{"compound": "Y₄SnSbSe₂", "space_group": "#10", "method": "HSE06", "theoretical Eg [eV]": 0.00}